DFT results

At the hybrid DFT (HSE06) level, BaCoO₂Cl [No. 63] shows a computed E_gap of 3.70 eV.

According to DFT (r2SCAN), intermetallic Ni₂VSn [No. 12] has a largest sphere-integrated spin magnetic moment of 1.59 μ_B.

According to DFT (r2SCAN), intermetallic Ti₂Pd₃Au₂ [No. 12] has a computed E_gap of 0.00 eV.

At the DFT (r2SCAN) level, intermetallic MnAu₃Zn [No. 11] shows a stiffness matrix element C11 of 185 GPa, a stiffness matrix element C12 of 83.1 GPa, a stiffness matrix element C13 of 125 GPa, a stiffness matrix element C22 of 183 GPa, a stiffness matrix element C23 of 105 GPa and a stiffness matrix element C33 of 184 GPa.